compound	space group	case	theory	mean nearest-neighbour (NN) spacing [Å]	mean bond length between the Cl site and its 2 nearest neighbours [Å]
Cs2CuAlCl6	Fm-3m	using the Cs2CuAlBr6 cell parameters	PBE	2.746	2.668